Cs2InCl5 in I4mm was studied in PBEsol (remark: without LO-TO splitting), where its highest phonon wavenumber at q = 0 (without LO–TO splitting) equals 312 cm-1.
BaPbF6 in R-3 (+6.75% shear strain between [1-100] and [0001]) was studied in PBEsol (remark: without LO-TO splitting), where its highest phonon wavenumber at q = 0 (without LO–TO splitting) equals 499 cm-1.
ZnMg6S2Se5 in R3m, #160 was studied in PET-OMAD-S (machine-learned potential) (remark: without LO-TO splitting), where its highest phonon wavenumber at q = 0 (without LO–TO splitting) equals 371 cm-1.
MoTa8W3 in Immm, #71 (P = 16 GPa) was studied in r2SCAN (remark: without LO-TO splitting), where its highest phonon wavenumber at q = 0 (without LO–TO splitting) equals 239 cm-1.
Ga3InAs3Sb in Pm, #6 (using the InGa3P3Sb cell parameters) was studied in r2SCAN (remark: without LO-TO splitting), where its highest phonon wavenumber at q = 0 (without LO–TO splitting) equals 278 cm-1.
Within PBEsol, NiV3Hf2 in R-3m, #166 (remark: without LO-TO splitting) is found to have a highest phonon wavenumber at q = 0 (without LO–TO splitting) of 317 cm-1.
Pt4Ir in I4/m, #87 was studied in PBEsol (remark: without LO-TO splitting), where its highest phonon wavenumber at q = 0 (without LO–TO splitting) equals 180 cm-1.
HgCd3Te4 in R3m, #160 (P = 0.5 GPa) was studied in r2SCAN (remark: without LO-TO splitting), where its highest phonon wavenumber at q = 0 (without LO–TO splitting) equals 156 cm-1.